Calculated properties

Calculations on the dilute limit of Cu doping in Ge2Hf3 (P4/mbm, No. 127) with r2SCAN yield a solution energy of Cu on the Hf site of 1.17 eV, a solution energy of Cu on the Hf site at saturation of 1.28 eV, a volume change per Cu atom substituting for Hf of -6.5 Å3 and a solute–vacancy binding energy of Cu substituting for Hf of 0.64 eV.